{"formula": "Pca2₁ Hf0.5Zr0.5O2 with 6.25% Si on the cation sites", "case": "coherently strained (111) film, -2% biaxial, disorder represented by one Hf15Zr15Si2O64 quasirandom cell, single ferroelectric domain, 1-axis long, 3-axis parallel to the fluorite-referenced polarization", "xc": "GGA-PBEsol", "remark": "not checked against measurements", "second-order elastic constant C11 [GPa]": 327, "second-order elastic constant C22 [GPa]": 382, "second-order elastic constant C33 [GPa]": 375, "second-order elastic constant C23 [GPa]": 141, "second-order elastic constant C13 [GPa]": 112, "second-order elastic constant C12 [GPa]": 143}
{"formula": "wurtzite AlN with Sc on 41.7% of the cation sites", "case": "(0001) film at -3% biaxial strain, one quasi-random Al28Sc20N48 cell, single domain", "xc": "LDA", "remark": "not checked against measurements", "second-order elastic constant C11 [GPa]": 311, "second-order elastic constant C12 [GPa]": 168, "second-order elastic constant C13 [GPa]": 149, "second-order elastic constant C33 [GPa]": 230, "second-order elastic constant C44 [GPa]": 78}
{"formula": "wurtzite AlN carrying Ca on the cation sublattice at 2.08% site occupancy and O on the anion sublattice at 2.08% site occupancy", "case": "cell and ions relaxed to zero stress, one Al47CaN47O SQS cell, single ferroelectric domain", "xc": "LDA", "remark": "not checked against measurements", "second-order elastic constant C11 [GPa]": 382, "second-order elastic constant C12 [GPa]": 144, "second-order elastic constant C13 [GPa]": 114, "second-order elastic constant C33 [GPa]": 352, "second-order elastic constant C44 [GPa]": 111}
{"formula": "wurtzite AlN co-doped with Ga (8.33% of cation sites) and La (8.33% of cation sites)", "case": "cell and ions relaxed to zero stress, one Al40Ga4La4N48 SQS cell, single ferroelectric domain", "xc": "r²SCAN", "remark": "not checked against measurements", "second-order elastic constant C11 [GPa]": 333, "second-order elastic constant C12 [GPa]": 133, "second-order elastic constant C13 [GPa]": 106, "second-order elastic constant C33 [GPa]": 333, "second-order elastic constant C44 [GPa]": 92}
{"formula": "wurtzite Al0.67Sc0.33N carrying Ca on the cation sublattice at 2.08% site occupancy and O on the anion sublattice at 2.08% site occupancy", "case": "cell and ions relaxed to zero stress, one Al31Sc16CaN47O SQS cell, single ferroelectric domain", "xc": "GGA-PBEsol", "remark": "not checked against measurements", "second-order elastic constant C11 [GPa]": 288, "second-order elastic constant C12 [GPa]": 148, "second-order elastic constant C13 [GPa]": 132, "second-order elastic constant C33 [GPa]": 173, "second-order elastic constant C44 [GPa]": 96}
{"formula": "ZrO2:Al (Pca2₁, 6.25% cation-site substitution, 1.56% of O sites vacant for charge balance)", "case": "coherently strained (111) film, 0% biaxial, disorder represented by one Zr30Al2O63 quasirandom cell, single ferroelectric domain, 1-axis long, 3-axis parallel to the fluorite-referenced polarization", "xc": "GGA-PBEsol", "remark": "not checked against measurements", "second-order elastic constant C11 [GPa]": 306, "second-order elastic constant C22 [GPa]": 365, "second-order elastic constant C33 [GPa]": 372, "second-order elastic constant C23 [GPa]": 127, "second-order elastic constant C13 [GPa]": 98, "second-order elastic constant C12 [GPa]": 123}
{"formula": "Hf0.5Zr0.5O2:Mg (Pca2₁, 3.12% cation-site substitution, 1.56% of O sites vacant for charge balance)", "case": "coherently strained (001) film, +3% biaxial, disorder represented by one Zr16Hf15MgO63 quasirandom cell, single ferroelectric domain, 1-axis long, 3-axis parallel to the fluorite-referenced polarization", "xc": "GGA-PBEsol", "remark": "not checked against measurements", "second-order elastic constant C11 [GPa]": 155, "second-order elastic constant C22 [GPa]": 322, "second-order elastic constant C33 [GPa]": 320, "second-order elastic constant C23 [GPa]": 94, "second-order elastic constant C13 [GPa]": 45, "second-order elastic constant C12 [GPa]": 27}
{"formula": "wurtzite Al0.67Sc0.33N carrying Zn on the cation sublattice at 4.17% site occupancy and O on the anion sublattice at 4.17% site occupancy", "case": "cell and ions relaxed to zero stress, one Al30Sc16Zn2N46O2 SQS cell, single ferroelectric domain", "xc": "HSE06", "remark": "not checked against measurements", "second-order elastic constant C11 [GPa]": 308, "second-order elastic constant C12 [GPa]": 152, "second-order elastic constant C13 [GPa]": 131, "second-order elastic constant C33 [GPa]": 188, "second-order elastic constant C44 [GPa]": 104}
{"formula": "ZnO (wurtzite), Be content 16.7% of cation sites", "case": "cell and ions relaxed to zero stress, one Zn40Be8O48 SQS cell, single ferroelectric domain", "xc": "HSE06", "remark": "not checked against measurements", "second-order elastic constant C11 [GPa]": 232, "second-order elastic constant C12 [GPa]": 122, "second-order elastic constant C13 [GPa]": 106, "second-order elastic constant C33 [GPa]": 239, "second-order elastic constant C44 [GPa]": 51}
{"formula": "HfO2:Ba (Pca2₁, 3.12% cation-site substitution, 1.56% of O sites vacant for charge balance)", "case": "coherently strained (111) film, -1% biaxial, disorder represented by one Hf31BaO63 quasirandom cell, single ferroelectric domain, 1-axis long, 3-axis parallel to the fluorite-referenced polarization", "xc": "LDA", "remark": "not checked against measurements", "second-order elastic constant C11 [GPa]": 428, "second-order elastic constant C22 [GPa]": 383, "second-order elastic constant C33 [GPa]": 373, "second-order elastic constant C23 [GPa]": 129, "second-order elastic constant C13 [GPa]": 137, "second-order elastic constant C12 [GPa]": 171}
{"formula": "wurtzite AlN with Mg on 4.17% of the cation sites and Si on 4.17% of the cation sites", "case": "stress-free, one quasi-random Al44Mg2Si2N48 cell, single domain", "xc": "r2SCAN+rVV10", "remark": "not checked against measurements", "second-order elastic constant C11 [GPa]": 401, "second-order elastic constant C12 [GPa]": 139, "second-order elastic constant C13 [GPa]": 107, "second-order elastic constant C33 [GPa]": 378, "second-order elastic constant C44 [GPa]": 121}
{"formula": "O-deficient orthorhombic Pca2_1 Hf0.5Zr0.5O2 with uncompensated vacancies on 3.12% of the O sites", "case": "coherently strained (111) film, +2% biaxial, disorder represented by one Hf16Zr16O62 quasirandom cell, single ferroelectric domain, 1-axis long, 3-axis parallel to the fluorite-referenced polarization", "xc": "LDA", "remark": "not checked against measurements", "second-order elastic constant C11 [GPa]": 356, "second-order elastic constant C22 [GPa]": 372, "second-order elastic constant C33 [GPa]": 344, "second-order elastic constant C23 [GPa]": 117, "second-order elastic constant C13 [GPa]": 106, "second-order elastic constant C12 [GPa]": 138}